crystal; space group; case; functional; remark; result
rhombohedral Na2LiWO3H3; R3; -; PET-OMAD-S (machine-learned potential); without LO-TO splitting; top optical phonon 1617 cm⁻¹
monoclinic TaNi7; C2/m; -; PBEsol+DMFT; -; "largest lasting moment of a d shell in the paramagnet 0.264 μB; largest instantaneous moment of a d shell 1.035 μB; mass enhancement of the quasiparticles 1.738"
monoclinic MgGeAl2In2S8; Cm; -; MACE-MPA-0 (machine-learned potential); -; energy of formation -0.76 eV per atom
tetragonal Sc2TiCu; P4/mmm; under uniaxial strain of -1.5% in the [001] direction; LDA; -; theoretical band gap 0.00 eV
rhombohedral Ti3V3MoCo; R-3; -; PBEsol; -; lowest optical phonon at the zone centre (negative if imaginary) 126.3 cm⁻¹
HfZrPt12In2; I4/mmm; -; rMS-RPBEl; -; volume 15.9 Å³ per atom
triclinic Ba2Se3; P-1; -; LDA; -; "shear modulus (Hill average) 11.70 GPa; Young's modulus (Hill average) 32.07 GPa; Poisson's ratio (Hill average) 0.370; longitudinal speed of sound in a polycrystal 3.247 km/s; transverse speed of sound in a polycrystal 1.475 km/s"
monoclinic Mn2Co2Al7; C2/m; -; PBEsol+DMFT; -; "largest lasting moment of a d shell in the paramagnet 1.634 μB; largest instantaneous moment of a d shell 2.428 μB"